Calculated properties

According to SCAN+rVV10, orthorhombic NiPd₃O₄ (nickel palladium oxide) in Fmmm, no. 69 (remark: doubtful: it includes the strain energy of another functional's geometry) has an E_form of -0.8 eV per atom.
At the PBEsol level, monoclinic CdSnGeZnO₄ in Pm, no. 6 (+1.5% [010]/[001] shear strain) (remark: doubtful) shows an ε∞ (isotropic average) of 10.64 and a direction-averaged n(0) of 3.262.
According to PET-OMat-S (machine-learned potential), hexagonal SrPt₃Cu₂ intermetallic in P6/mmm, no. 191 has a Voigt–Reuss–Hill shear modulus of 58.28 GPa, a VRH Young's modulus of 151.7 GPa, an elastic constant C11 of 204.7 GPa, an elastic constant C12 of 91.21 GPa, an elastic constant C13 of 81.49 GPa and an elastic constant C33 of 228.2 GPa.
According to HSE06, orthorhombic Ta₂WMoAs₄ (tantalum tungsten molybdenum arsenide) in Amm2, no. 38 has a density of states within about 0.2 eV of the Fermi energy of 0.318 states/eV per atom.
According to PBEsol, trigonal LiZrSe₂ (lithium zirconium selenide) in P3̄m1, no. 164 (uniaxially strained by -0.75% along [0001]) (remark: without LO-TO splitting) has a maximum zone-center phonon frequency (no LO-TO splitting) of 337 1/cm.
According to r2SCAN, monoclinic Cu₂CrInO₄ (copper chromium indium oxide) in C2/m, no. 12 (remark: not the ground state) has a total magnetic moment per atom of 0.0 μB per atom.
According to PET-OMat-S (machine-learned potential), triclinic Ca₄Sn₆AlZn intermetallic in P1, no. 1 has a bulk modulus K of 41 GPa.
According to PET-OMat-S (machine-learned potential), tetragonal Cr₂FeCoAl₈ intermetallic in I4/mmm, no. 139 (remark: not the ground state) has a bulk modulus K of 129 GPa.